Simulation summary

unsupported 5-cation-layer ZrO$_{2}$ (-111) slab cleaved from the monoclinic P21/c phase, adsorbate-free (2 × 1) surface unit cell; one-shot HSE06 on r²SCAN+rVV10 orbitals and geometries (remark: this method missed its lab check; the k-mesh can miss a band edge); ionisation energy (from the bulk band edge, mean of both faces) 7.89 eV